At the r²SCAN with half a core hole level, an O atom (neighbours Ga at 1.81 Å (which has 4 O), Zn at 1.91 Å (4 O), Zn at 1.93 Å (4 O); 3.76 Å from the defect) at an O vacancy (charge 0; the missing O was bonded to 2 Ga and 1 Zn; nearest metals Ga at 1.6 Å, Ga at 1.6 Å, Zn at 2.9 Å, Zn at 3.4 Å and Zn at 3.4 Å) in amorphous oxide of Ga and Zn in the atomic ratio 1:2 (1 eV broadening, energy scale calibrated to ZnO's measured peak) (remark: such values missed their lab check; a learned potential made the glass; includes a lasting rearrangement of the glass) shows an E_onset (O K-edge, σ = 0.25 Mb) of 532.40 eV, an absorption-weighted mean photon energy ⟨E⟩ at the O K edge from 528 to 548 eV of 539.04 eV, an E_peak (O K-edge XAS, peak 1 of 2) of 535.8 eV and an E_peak (O K-edge XAS, 2nd of 2 peaks) of 547.1 eV.
According to r²SCAN with a full core hole, the mean spectrum of 56 random O atoms in amorphous oxide of In and Zn in the atomic ratio 1:1 (defect-free, 1 eV broadening, energy scale calibrated to ZnO's measured peak) (remark: such values missed their lab check; a learned potential made the glass) has an E_onset (O K-edge, σ = 0.25 Mb) of 531.57 eV, an absorption-weighted mean photon energy ⟨E⟩ at the O K edge from 528 to 548 eV of 538.31 eV, an E_peak (O K-edge XAS, peak 1 of 2) of 533.7 eV and an E_peak (O K-edge XAS, 2nd of 2 peaks) of 537.4 eV.
At the LAK with a full core hole on r²SCAN geometries level, an O atom (neighbours Ga at 1.83 Å (which has 4 O), Ga at 1.88 Å (4 O), Ga at 1.92 Å (4 O); 2.42 Å from the defect) at an O vacancy (charge +2; the missing O was bonded to 3 Ga; nearest metals Ga at 2.2 Å, Ga at 2.6 Å, Ga at 2.9 Å, Ga at 3.1 Å and Ga at 3.1 Å) in amorphous In-Ga oxide (In:Ga = 1:5) (1 eV broadening, energy scale calibrated to ZnO's measured peak) (remark: such values missed their lab check; a learned potential made the glass) shows an E_onset (O K-edge, σ = 0.25 Mb) of 532.94 eV, an absorption-weighted mean photon energy ⟨E⟩ at the O K edge from 528 to 548 eV of 538.68 eV, an E_peak (O K-edge XAS, peak 1 of 2) of 536.1 eV and an E_peak (O K-edge XAS, 2nd of 2 peaks) of 543.4 eV.
At the r²SCAN with a full core hole level, an O atom (of a hydroxyl; neighbours Zn at 2.05 Å (which has 4 O), In at 2.20 Å (6 O), In at 2.50 Å (6 O); H at 0.970 Å; 0.97 Å from the defect) at interstitial H (charge +1; as a hydroxyl; nearest metals Zn at 2.4 Å, In at 2.5 Å, Zn at 2.7 Å, In at 2.7 Å and Ga at 3.0 Å) in amorphous multicomponent oxide with In, Ga and Zn cations in a mole ratio of 2:1:3 (1 eV broadening, energy scale calibrated to ZnO's measured peak) (remark: such values missed their lab check; a learned potential made the glass; includes a lasting rearrangement of the glass) shows an E_onset (O K-edge, σ = 0.25 Mb) of 533.26 eV, an absorption-weighted mean photon energy ⟨E⟩ at the O K edge from 528 to 548 eV of 539.05 eV, an E_peak (O K-edge XAS, peak 1 of 2) of 535.4 eV and an E_peak (O K-edge XAS, 2nd of 2 peaks) of 539.5 eV.